First-principles data

Calculations on N-vacancy defect near the interface between SiO$_2$ and GaN(1$\bar{1}$00) (d = 6.2 Å from interface 1 into GaN, NN: 4 Ga) with HSE06 hybrid DFT (remark: one site in one model; this method missed its lab check) yield an isotropic HFCC (69Ga) of the atom with the largest spin population, charge state +2 of 81.3 MHz.
With HSE06 hybrid DFT, we obtain for interstitial Ga near the interface of amorphous Al2O3 on amorphous InGaZn4O7 (0.2 Å into the amorphous Al2O3 from interface 1, bonded to 4 O at charge +3, bonded to 3 O + 2 Zn at charge +1) (remark: one site in one model; this method missed its lab check) an isotropic HFCC (69Ga) of the atom with the largest spin population, charge state +2 of 2373.5 MHz.